{"formula": "monoclinic Ge2STe", "sg": "Cm", "xc": "HSE06 hybrid DFT", "calculated smallest valence-to-conduction band separation at the same k-point [eV]": 1.01}
{"formula": "tetragonal copper thiophosphate", "sg": "I-42m", "xc": "HSE06 hybrid DFT", "calculated smallest valence-to-conduction band separation at the same k-point [eV]": 2.28}
{"formula": "rhombohedral Br3CsSi", "sg": "R3m", "xc": "r2SCAN+rVV10", "calculated density [g/cm³]": 3.87, "cohesive energy E_c [eV/atom]": 3.14}
{"formula": "cubic Nb6TeZn", "sg": "Pm-3", "xc": "r2SCAN meta-GGA", "E_form [eV/atom]": -0.1}
{"formula": "cubic zinc hexafluorotitanate", "sg": "Fm-3m", "xc": "r2SCAN meta-GGA", "mean atomic volume [A^3/atom]": 15}
{"formula": "wolframite indium tantalate", "xc": "r2SCAN meta-GGA", "m_e* [m₀]": 1.12}
{"formula": "rhombohedral Cu2KPt2Sb2", "sg": "R-3m", "xc": "r2SCAN meta-GGA", "net spin moment [Bohr magnetons per atom]": 0.0}
{"formula": "cubic I6NaRb2Y", "sg": "Fm-3m", "xc": "r2SCAN+rVV10", "net spin moment [Bohr magnetons per atom]": 0.0}